HfO₂:(Y,Mo) in the polar Pca2₁ phase, on 6.25% and 3.12% of cation sites respectively, stress-free, one SQS (Hf₂₉Y₂MoO₆₄), homogeneous switching, polar layers become spacers and spacers become polar
functional: r²SCAN+rVV10
remark: not checked against measurements; another path to the same state is lower
ferroelectric switching barrier: 82.9 meV per formula unit